First-principles data

Within r2SCAN+rVV10, NaTl₂ScI₆ [R3, no. 146] is found to have a thallium 6s occupation number per atom of 2.0, a normalized first moment of the occupied Tl 6s projected density of states about the VBM of -3.95 eV, a thallium 6p occupation number per atom of 0.9, a scandium 3d occupation number per atom of 1.6, an iodine 5p occupation number per atom of 5.4 and a normalized first moment of the occupied I 5p projected density of states about the VBM of -1.50 eV.
Ca₄MgAl₂Si₃O₁₄ [P1, no. 1] was studied in r²SCAN, where its aluminum 3p occupation number per atom equals 0.7, its normalized first moment of the occupied Al 3p projected density of states about the VBM equals -3.19 eV, its silicon 3p occupation number per atom equals 0.9, its normalized first moment of the occupied Si 3p projected density of states about the VBM equals -4.03 eV, its oxygen 2p occupation number per atom equals 5.3 and its normalized first moment of the occupied O 2p projected density of states about the VBM equals -2.24 eV.
C₆H₄ClIO₂S [P2₁/c, no. 14] was studied in r2SCAN+rVV10, where its carbon 2p occupation number per atom equals 2.8, its normalized first moment of the occupied C 2p projected density of states about the VBM equals -4.54 eV, its hydrogen 1s occupation number per atom equals 0.7, its normalized first moment of the occupied H 1s projected density of states about the VBM equals -5.53 eV, its oxygen 2p occupation number per atom equals 4.7 and its normalized first moment of the occupied O 2p projected density of states about the VBM equals -3.87 eV.
Within r²SCAN, TiCu₂Au₃ [P4/mmm, no. 123] is found to have a titanium 3d occupation number per atom of 2.9, a normalized first moment of the occupied Ti 3d projected density of states about E_F of -1.92 eV, a copper 3d occupation number per atom of 9.8, a normalized first moment of the occupied Cu 3d projected density of states about E_F of -2.55 eV, a gold 5d occupation number per atom of 9.7 and a normalized first moment of the occupied Au 5d projected density of states about E_F of -5.00 eV.
Na₅CaTaP₄ [Cc, no. 9] was studied in r²SCAN, where its tantalum 5d occupation number per atom equals 3.9, its phosphorus 3p occupation number per atom equals 4.4 and its normalized first moment of the occupied P 3p projected density of states about the VBM equals -1.42 eV.
Within r2SCAN+U, NaCu₂SnF₈ [Cmmm, no. 65] is found to have a copper 3d occupation number per atom of 9.5, a normalized first moment of the occupied Cu 3d projected density of states about E_F of -2.81 eV, a tin 5s occupation number per atom of 0.5, a normalized first moment of the occupied Sn 5s projected density of states about E_F of -10.01 eV, a tin 5p occupation number per atom of 0.7 and a normalized first moment of the occupied Sn 5p projected density of states about E_F of -7.63 eV.
Within r²SCAN, MnAlCr₄S₈ [F-43m, no. 216] is found to have a manganese 3d occupation number per atom of 5.4, a normalized first moment of the occupied Mn 3d projected density of states about E_F of -3.71 eV, an aluminum 3p occupation number per atom of 1.6, a chromium 3d occupation number per atom of 4.7, a normalized first moment of the occupied Cr 3d projected density of states about E_F of -3.44 eV and a sulfur 3p occupation number per atom of 4.8.
Within r²SCAN, RhSn₃ [Cmce, no. 64] is found to have a rhodium 4d occupation number per atom of 8.5, a normalized first moment of the occupied Rh 4d projected density of states about E_F of -2.71 eV, a tin 5s occupation number per atom of 1.5, a normalized first moment of the occupied Sn 5s projected density of states about E_F of -7.12 eV, a tin 5p occupation number per atom of 2.4 and a normalized first moment of the occupied Sn 5p projected density of states about E_F of -3.44 eV.
Within r2SCAN+rVV10, SrYO [C2/m, no. 12] is found to have an yttrium 4d occupation number per atom of 1.4, a normalized first moment of the occupied Y 4d projected density of states about E_F of -4.21 eV, an oxygen 2p occupation number per atom of 4.9 and a normalized first moment of the occupied O 2p projected density of states about E_F of -5.73 eV.
Mn₂AmCmO₆ [Pmn2₁, no. 31] was studied in r2SCAN+U, where its Cm 6d PDOS per atom integrated over occupied states equals 1.2, its mean energy of the occupied curium 6d states measured from E_F equals -4.62 eV, its Cm 5f PDOS per atom integrated over occupied states equals 7.1, its mean energy of the occupied curium 5f states measured from E_F equals -2.12 eV, its oxygen 2p occupation number per atom equals 4.9 and its normalized first moment of the occupied O 2p projected density of states about E_F equals -4.14 eV.
RbAg₂TaCl₈ [P-1, no. 2] was studied in r2SCAN+rVV10, where its rubidium 4p occupation number per atom equals 6.0, its normalized first moment of the occupied Rb 4p projected density of states about the VBM equals -10.06 eV, its silver 4d occupation number per atom equals 9.9, its normalized first moment of the occupied Ag 4d projected density of states about the VBM equals -2.17 eV, its tantalum 5d occupation number per atom equals 3.3 and its chlorine 3p occupation number per atom equals 5.4.
Within r2SCAN+rVV10, C₁₀H₈Cl₂CuN₂ [P-1, no. 2] is found to have a carbon 2p occupation number per atom of 2.7, a normalized first moment of the occupied C 2p projected density of states about the VBM of -5.36 eV, a chlorine 3p occupation number per atom of 5.6 and a normalized first moment of the occupied Cl 3p projected density of states about the VBM of -1.82 eV.
BaLu2S4 [Pnma] was studied in r²SCAN, where its barium 5p occupation number per atom equals 6.0, its normalized first moment of the occupied Ba 5p projected density of states about the VBM equals -12.05 eV, its lutetium 5d occupation number per atom equals 1.8, its lutetium 4f occupation number per atom equals 14, its normalized first moment of the occupied Lu 4f projected density of states about the VBM equals -3.82 eV and its sulfur 3p occupation number per atom equals 4.9.
Within r²SCAN, Hf₅VN₆ [C2/m, no. 12] is found to have a hafnium 5d occupation number per atom of 2.4, a normalized first moment of the occupied Hf 5d projected density of states about E_F of -4.92 eV, a vanadium 3d occupation number per atom of 3.6, a normalized first moment of the occupied V 3d projected density of states about E_F of -2.56 eV, a nitrogen 2p occupation number per atom of 4.2 and a normalized first moment of the occupied N 2p projected density of states about E_F of -5.77 eV.
Within r²SCAN, Ca₃Pd₃Al [Cmcm, no. 63] is found to have a palladium 4d occupation number per atom of 9.6, a normalized first moment of the occupied Pd 4d projected density of states about E_F of -3.23 eV, an aluminum 3p occupation number per atom of 2.5 and a normalized first moment of the occupied Al 3p projected density of states about E_F of -2.67 eV.
C₁₀H₂₂N₂O₄Zn [C2/c, no. 15] was studied in r2SCAN+rVV10, where its nitrogen 2p occupation number per atom equals 3.4, its normalized first moment of the occupied N 2p projected density of states about the VBM equals -4.39 eV, its hydrogen 1s occupation number per atom equals 0.7, its normalized first moment of the occupied H 1s projected density of states about the VBM equals -4.89 eV, its zinc 3d occupation number per atom equals 10 and its normalized first moment of the occupied Zn 3d projected density of states about the VBM equals -4.24 eV.
Within r2SCAN+rVV10, C₁₆H₁₃N₃O₅ [P2₁, no. 4] is found to have a nitrogen 2p occupation number per atom of 2.2 and a normalized first moment of the occupied N 2p projected density of states about the VBM of -7.13 eV.
Within r2SCAN+U, CoTe₂O₅ [Pnma, no. 62] is found to have a cobalt 3d occupation number per atom of 7.2, a normalized first moment of the occupied Co 3d projected density of states about the VBM of -2.44 eV, a tellurium 5s occupation number per atom of 1.4, a normalized first moment of the occupied Te 5s projected density of states about the VBM of -8.43 eV, a tellurium 5p occupation number per atom of 1.9 and a normalized first moment of the occupied Te 5p projected density of states about the VBM of -4.67 eV.
Ba₂Ag₄Sn₅ [Immm, no. 71] was studied in r²SCAN, where its tin 5p occupation number per atom equals 3.1 and its normalized first moment of the occupied Sn 5p projected density of states about E_F equals -2.64 eV.
MnSnF4 [P-1] was studied in r2SCAN+U, where its manganese 3d occupation number per atom equals 5.1, its normalized first moment of the occupied Mn 3d projected density of states about the VBM equals -1.77 eV, its tin 5s occupation number per atom equals 1.8, its normalized first moment of the occupied Sn 5s projected density of states about the VBM equals -3.76 eV, its tin 5p occupation number per atom equals 0.8 and its normalized first moment of the occupied Sn 5p projected density of states about the VBM equals -4.20 eV.
Ba₂ScUO₆ [Fm-3m, no. 225] was studied in r2SCAN+U, where its barium 5p occupation number per atom equals 5.9, its normalized first moment of the occupied Ba 5p projected density of states about the VBM equals -12.15 eV, its scandium 3d occupation number per atom equals 1.2, its normalized first moment of the occupied Sc 3d projected density of states about the VBM equals -3.47 eV, its uranium 6d occupation number per atom equals 1.6 and its normalized first moment of the occupied U 6d projected density of states about the VBM equals -3.88 eV.
InTiSbO₆ [P-31c, no. 163] was studied in r²SCAN, where its indium 5s occupation number per atom equals 0.5, its normalized first moment of the occupied In 5s projected density of states about the VBM equals -4.94 eV, its indium 5p occupation number per atom equals 0.7, its normalized first moment of the occupied In 5p projected density of states about the VBM equals -3.35 eV, its titanium 3d occupation number per atom equals 1.9 and its normalized first moment of the occupied Ti 3d projected density of states about the VBM equals -2.92 eV.
Ba₅Ag₅Zn₂ [C2/m, no. 12] was studied in r²SCAN, where its barium 5p occupation number per atom equals 6.0, its normalized first moment of the occupied Ba 5p projected density of states about E_F equals -14.32 eV, its silver 4d occupation number per atom equals 9.9, its normalized first moment of the occupied Ag 4d projected density of states about E_F equals -4.93 eV, its zinc 3d occupation number per atom equals 10 and its normalized first moment of the occupied Zn 3d projected density of states about E_F equals -7.57 eV.
Mg₄PtSn [C2/c, no. 15] was studied in r²SCAN, where its platinum 5d occupation number per atom equals 9.4, its normalized first moment of the occupied Pt 5d projected density of states about E_F equals -3.63 eV, its tin 5s occupation number per atom equals 1.8, its normalized first moment of the occupied Sn 5s projected density of states about E_F equals -7.49 eV, its tin 5p occupation number per atom equals 4.2 and its normalized first moment of the occupied Sn 5p projected density of states about E_F equals -2.54 eV.